Computed values

Task: estimate the PW6B95-D3(BJ)//ωB97X-D3(BJ) result for the gas-phase Al(CH3)2Cl···SiH2I2 adduct formed prior to ligand exchange to Al(CH3)ClI and SiH2ICH3 (multiplicity = 1) (remark: not checked against measurements).
Answer: ΔH(298 K) relative to separated reactants -35.7 kJ/mol

Task: estimate the ωB97M-V//ωB97X-D3(BJ) result for the reactant complex (RC) of the protolysis Ga(C2H5)2(CH3O)(g) + CH3OH(g) → Ga(C2H5)(CH3O)2(g) + C2H6(g) (multiplicity = 1) (remark: not checked against measurements).
Answer: ΔH(298 K) relative to separated reactants -60.6 kJ/mol

Task: estimate the r2SCAN-D4//ωB97X-D3(BJ) result for the reactant complex (RC) of the protolysis CoCl2(g) + HCOOH(g) → Co(HCOO)Cl(g) + HCl(g) (quartet spin state) (remark: not checked against measurements).
Answer: ΔH(298 K) relative to separated reactants -105.1 kJ/mol

Q: What does ωB97M-V//ωB97X-D3(BJ) give for the reactant complex of the gas-phase abstraction Pt(MeCp)(CH3)3 + F → Pt(MeCp)(CH2)(CH3)2 + HF (in the doublet electronic state) (remark: not checked against measurements)?
A: The ΔH(298 K) relative to separated reactants is -184.5 kJ/mol.

Q: What does r2SCAN-D4//ωB97X-D3(BJ) give for the reactant complex (RC) of the protolysis Sc(CH3O)2Br(g) + CH3OH(g) → Sc(CH3O)3(g) + HBr(g) (multiplicity = 1) (remark: not checked against measurements)?
A: The ΔH(298 K) relative to separated reactants is -108.9 kJ/mol.

Q: What does r2SCAN-D4//ωB97X-D3(BJ) give for the gas-phase Pt(acac)2···(CH3)2NNH2 reactant complex for protolysis to Pt(CH3N(CH3)NH)(acac) + acetylacetone (singlet; Hacac: acetylacetone (enol), acac: acetylacetonate) (remark: not checked against measurements)?
A: The ΔH(298 K) relative to separated reactants is -28.6 kJ/mol.

Task: estimate the PW6B95-D3(BJ)//ωB97X-D3(BJ) result for the reactant complex of the gas-phase oxidative addition Ir(hfac)(CO) + SiH2Cl2 → IrH(SiHCl2)(hfac)(CO) (singlet; hfac: hexafluoroacetylacetonate) (remark: not checked against measurements).
Answer: ΔH(298 K) relative to separated reactants -128.6 kJ/mol

Q: What does ωB97M-V//ωB97X-D3(BJ) give for the reactant complex of the gas-phase protolysis Ni(tmeda)ClF + HF → Ni(tmeda)F2 + HCl (triplet; tmeda: tetramethylethylenediamine) (remark: not checked against measurements)?
A: The ΔH(298 K) relative to separated reactants is -72.8 kJ/mol.

Q: What does PW6B95-D3(BJ)//ωB97X-D3(BJ) give for the reactant complex (RC) of the protolysis Sn(CH3O)3(CH3)(g) + CH3OH(g) → Sn(CH3O)4(g) + CH4(g) (multiplicity = 1) (remark: not checked against measurements)?
A: The ΔH(298 K) relative to separated reactants is -38.5 kJ/mol.

Q: What does PBE0-D3(BJ)//ωB97X-D3(BJ) give for the reactant complex of the gas-phase reaction Ti(N(CH3)2)4 + SiH3NHSiH3 → Ti(N(SiH3)2)(N(CH3)2)3 + HN(CH3)2 (singlet; second reactant: a molecular model of an imide bridge; surface modeled: silicon nitride) (remark: not checked against measurements)?
A: The ΔH(298 K) relative to separated reactants is -33.0 kJ/mol.

Q: What does PBE0-D3(BJ)//ωB97X-D3(BJ) give for the reactant complex of the gas-phase protolysis Ti(N(CH3)2)2Cl2 + HCOOH → Ti(N(CH3)2)2(HCOO)Cl + HCl (multiplicity = 1) (remark: not checked against measurements)?
A: The ΔH(298 K) relative to separated reactants is -39.2 kJ/mol.

Q: What does ωB97M-V//ωB97X-D3(BJ) give for the product complex of the gas-phase abstraction Rh(MeCp)(chd) + O → Rh(cyclo[C(CH2)CHCHCHCH])(chd) + OH (triplet; chd: 1,3-cyclohexadiene) (remark: not checked against measurements)?
A: The ΔH(298 K) relative to separated reactants is -194.2 kJ/mol.

Q: What does ωB97M-V//ωB97X-D3(BJ) give for the gas-phase TaF5···Ga(CH3)3 adduct formed prior to ligand exchange to Ta(CH3)F4 and Ga(CH3)2F (multiplicity = 1) (remark: not checked against measurements)?
A: The ΔH(298 K) relative to separated reactants is -28.2 kJ/mol.

Task: estimate the ωB97M-V//ωB97X-D3(BJ) result for the product complex of the gas-phase ligand exchange Zr(CH3)2F2 + Al(CH3)3 → Zr(CH3)3F + Al(CH3)2F (singlet) (remark: not checked against measurements).
Answer: ΔH(298 K) relative to separated reactants -105.8 kJ/mol

Q: What does PBE0-D3(BJ)//ωB97X-D3(BJ) give for the pre-reactive complex for the silylation reaction AlCl3 + Si2Cl6 → Al(SiCl3)Cl2 + SiCl4 in the gas phase (multiplicity = 1) (remark: not checked against measurements)?
A: The ΔH(298 K) relative to separated reactants is -34.8 kJ/mol.

Q: What does ωB97M-V//ωB97X-D3(BJ) give for the post-reactive complex for Ti(CH3)F3 + Al(CH3)3 → Ti(CH3)2F2 + Al(CH3)2F (ligand exchange, gas phase) (multiplicity = 1) (remark: not checked against measurements)?
A: The ΔH(298 K) relative to separated reactants is -119.0 kJ/mol.